Computed values

SevenNet-l3i5+D3(BJ) (machine-learned potential) run on wurtzite CdS in P63mc, (10-10) surface, 14.3 Å film finished: surface energy = 0.49 J/m2
GGA-PBEsol run on RbAuSe in Cmcm, neutral Au_Se center, under +1.6% of biaxial strain in the (100) plane, 24-atom cell finished: mean outward shift of the defect site's first shell of neighbours = -0.203 Å, largest shift of a host atom = 0.409 Å
GGA-PBEsol run on C14 Laves phase CaLi2 in P6_3/mmc finished: density of states within about 0.4 eV of the Fermi level = 0.711 states/eV per atom
GGA-PBE run on FeCoPt in Imm2, (100) surface, 6.6 Å film finished: net magnetic moment = 1.71 μB/atom
GGA-PBE run on ordered InP0.5Sb0.5 in R3m, Cd_In center (next to 1 P and 3 Sb), 25% Cd finished: lattice constant a = 4.335 Å, lattice constant c = 22.61 Å, mean distance from the doped site to its 4 nearest neighbours = 2.768 Å, change in volume per atom = -2.069 %
GGA-PBE run on ordered Pt2Si0.75Ge0.25 in I4/mmm (remark: doubtful: it includes the strain energy of another functional's geometry) finished: formation energy = -0.54 eV/atom
GGA-PBEsol run on Ti3MoAl8 in Imm2, neutral V_Al center (site 4 of 8), 24-atom cell finished: density of states within about 0.4 eV of the Fermi level = 0.595 states/eV per atom
PET-OMAD-S (machine-learned potential) run on ordered Ga0.75Al0.25As in I222, Zn_Al center, under +0.5% of biaxial strain in the (100) plane, 1 in 4 finished: substitution energy = 0.75 eV
GGA-PBE run on In3PAsSb in Pm, neutral As_In center (site 1 of 6), 24-atom cell finished: mean outward shift of the defect site's first shell of neighbours = -0.023 Å, largest shift of a host atom = 0.087 Å
GGA-PBEsol run on ordered Ga0.5Al1.5O3 in R3 finished: formation energy = -2.85 eV/atom
GGA-PBEsol run on ordered AgCl0.5Br0.5 in P3m1, Ni_Ag center (next to 1 Br and 3 Cl), 1 in 18 finished: lattice constant a = 4.238 Å, lattice constant c = 6.839 Å, mean distance from the doped site to its 4 nearest neighbours = 2.314 Å, change in volume per atom = -1.924 %
GGA-PBE run on YSc5N6 in C2/m finished: lattice constant a = 10.22 Å, lattice constant b = 4.590 Å, lattice constant c = 6.472 Å, density = 4.583 g/cm³, mean distance to the nearest neighbour = 2.243 Å, β of the conventional cell = 108.4 °
GGA-PBE run on monoclinic GaAlO3, neutral Al_Ga center, 30-atom cell finished: mean outward shift of the defect site's first shell of neighbours = -0.063 Å, largest shift of a host atom = 0.082 Å
LDA run on rock-salt scandium mononitride, neutral V_Sc center, 32-atom cell finished: largest spin moment on one atom = 0.099 μB
rSCAN run on LaScNb2O8 in I-4 finished: formation energy = -3.37 eV/atom
MACE-MPA-0 (machine-learned potential) run on Ga6P2As3Sb in P3m1, neutral As_P center (site 1 of 2), 36-atom cell, from the pure elements finished: formation energy = 0.03 eV
r2SCAN+rVV10 run on BN in P-6m2, Al substituting for B (site 1 of 2), 1 in 18 finished: lattice constant a = 2.521 Å, lattice constant c = 6.409 Å, mean distance from the doped site to its 3 nearest neighbours = 1.745 Å, change in volume per atom = 0.812 %
GGA-PBEsol run on YScAl2N4 in Pmmm finished: hole mass (harmonic mean over directions) = 0.302 m_e
HSE06 run on lanthanum copper oxyselenide in P4/nmm, (100) surface, 6.0 Å film finished: calculated smallest direct gap = 1.872 eV; vs observed: bulk LaCuOSe (tetragonal, P4/nmm): band gap 2.82 eV (direct)
LDA run on CuSnO2 in P4mm finished: volume = 13.7 Å³/atom
r2SCAN+SOC run on TaWMo in I4mm, Ti_Ta center, 1 in 9 finished: density of states within about 0.4 eV of the Fermi level = 0.444 states/eV per atom
GGA-PBEsol run on M'-yttrium tantalate, (010) surface, 11.1 Å film (remark: doubtful: it includes the strain energy of another functional's geometry) finished: surface energy = 0.83 J/m2
PW91 run on ordered W0.5Mo0.5O2 in Cmmm finished: density of states within about 0.2 eV of the Fermi level = 0.292 states/eV per atom
GGA-PBE run on TaNbCN in R3m, (11-20) surface, 9.4 Å film (remark: doubtful: it includes the strain energy of another functional's geometry) finished: surface energy = 2.72 J/m2